Calculated properties

Task: estimate the HSE06 hybrid DFT result for Ba(Ga) in GaN.
Answer: nearest-neighbor Ba-N distance (charge state +1) 2.37 Å, barium displacement from the lattice site in the +1 charge state 0.11 Å, nearest-neighbor Ba-N distance (charge state 0) 2.33 Å, barium displacement from the lattice site in the 0 charge state 0.24 Å, nearest-neighbor Ba-N distance (charge state -1) 2.38 Å and barium displacement from the lattice site in the -1 charge state 0.18 Å

Task: estimate the DD-RSH-CAM result for Ba(Si) in beta-N4Si3 (remark: this charge state isn't settled).
Answer: nearest-neighbor Ba-N distance (charge state +3) 2.48 Å, barium displacement from the lattice site in the +3 charge state 1.36 Å, nearest-neighbor Ba-N distance (charge state -1) 2.43 Å, barium displacement from the lattice site in the -1 charge state 2.27 Å, nearest-neighbor Ba-N distance (charge state -2) 2.41 Å and barium displacement from the lattice site in the -2 charge state 2.25 Å